| formula | system | theory | remark | C_Q (e²qQ/h) of ¹⁷O [MHz] |
|---|---|---|---|---|
| a-In-Zn-O (cation ratio In:Zn = 1:1) | O atom (bonded to 2 In and 1 Zn; 2.01 Å from the defect) at an O vacancy (charge +2; the missing O was bonded to 3 In; nearest metals In at 1.9 Å, In at 2.1 Å, In at 2.6 Å, Zn at 2.9 Å and Zn at 3.3 Å) | HSE06 on r²SCAN geometries | such values missed their lab check; a learned potential made the glass | 6.53 |